First-principles data

At the r2SCAN+rVV10 level, GaCl3 adsorbed on a full inhibitor layer of aniline (bound by aniline → C6H6N* + ½ H2; 2.6 per nm²) on Mo (110), bare (A = 1.54 nm² per cell) shows a shortest distance from the molecule's Cl to an inhibitor's H of 2.54 Å, a shortest distance from the molecule's Ga to an inhibitor's C of 2.06 Å, a height of the precursor's Ga above the undisturbed layer's top heavy atom of 2.0 Å and a net Bader charge of the adsorbed molecule of -0.31 e.

According to r2SCAN+rVV10, dichlorobis(cyclopentadienyl)hafnium adsorbed on a full inhibitor layer of acetic acid (bound by AcOH + NH2* → C2H3O2* + NH3; 4.3 per nm²) on a-Si3N4 with 4.3 NH2/nm² and 4.3 NH/nm² (A = 1.16 nm² per cell) (remark: one patch of a glass that a learned potential made; the slab has a lower form) has a shortest distance from the molecule's Cl to an inhibitor's H of 2.72 Å, a height of the precursor's Hf above the undisturbed layer's top heavy atom of 1.6 Å and a net Bader charge of the adsorbed molecule of 0.02 e.

According to r2SCAN+rVV10, MoOCl4 adsorbed on a full inhibitor layer of 3-hexyne (bound by hexyne → C6H9* + ½ H2; 3.4 per nm²) on W (110), bare (A = 1.48 nm² per cell) (remark: the adsorbed precursor is ionized, so this holds only at about one per cell) has a shortest distance from the molecule's Cl to an inhibitor's H of 2.59 Å, a height of the precursor's Mo above the undisturbed layer's top heavy atom of 2.6 Å and a net Bader charge of the adsorbed molecule of -0.80 e.

According to r2SCAN+rVV10, HfCl4 adsorbed on a full inhibitor layer of butylamine (bound by BuNH2 → C4H10N* + ½ H2; 2.5 per nm²) on Ru (0001), bare (A = 1.57 nm² per cell) has a shortest distance from the molecule's Cl to an inhibitor's H of 2.45 Å, a shortest distance from the molecule's Hf to an inhibitor's N of 2.25 Å, a height of the precursor's Hf above the undisturbed layer's top heavy atom of 0.6 Å and a net Bader charge of the adsorbed molecule of -0.16 e.

At the r2SCAN+rVV10 level, MoO2Cl2 adsorbed on a full inhibitor layer of acetylacetone (enol) (bound by Hacac → C5H7O2* + ½ H2; 3.4 per nm²), less one molecule per cell, on bare TiN(100) (1.78 nm² cell) (remark: it binds more strongly between the inhibitors; the adsorbed precursor is ionized, so this holds only at about one per cell) shows a shortest distance from the molecule's Cl to an inhibitor's H of 2.69 Å, a height of the precursor's Mo above the undisturbed layer's top heavy atom of 1.7 Å and a net Bader charge of the adsorbed molecule of -0.71 e.

At the r2SCAN+rVV10 level, HfCl4 adsorbed on a full inhibitor layer of ethanol (bound by EtOH → C2H5O* + H*; 5.1 per nm²) on bare TiSi2 (C54) (001) (A = 1.57 nm² per cell) (remark: the slab has a lower form) shows a shortest distance from the molecule's Cl to an inhibitor's H of 2.95 Å, a height of the precursor's Hf above the undisturbed layer's top heavy atom of 3.0 Å and a net Bader charge of the adsorbed molecule of 0.01 e.

At the r2SCAN+rVV10 level, trichloro(cyclopentadienyl)hafnium adsorbed on a full inhibitor layer of aniline (bound by aniline → C6H6N* + ½ H2; 5.4 per nm²) on Cu (111), bare (A = 1.48 nm² per cell) shows a shortest distance from the molecule's Cl to an inhibitor's H of 2.85 Å, a height of the precursor's Hf above the undisturbed layer's top heavy atom of 4.0 Å and a net Bader charge of the adsorbed molecule of 0.00 e.

According to r2SCAN+rVV10, MoO2Cl2 adsorbed on a full inhibitor layer of pivalic acid (bound by tBuCOOH + OH* → C5H9O2* + H2O; 3.6 per nm²) on amorphous Al2O3 with 7.2 OH per nm² (1.11 nm² cell) (remark: one patch of a glass that a learned potential made; the slab has a lower form) has a shortest distance from the molecule's Cl to an inhibitor's H of 2.95 Å, a height of the precursor's Mo above the undisturbed layer's top heavy atom of 2.7 Å and a net Bader charge of the adsorbed molecule of -0.01 e.